Within diffusion Monte Carlo on cohesion (with LDA's fixed nodes), wurtzite-derived Mg2PN3 is found to have an E_coh (DMC) of 4.59 eV/atom.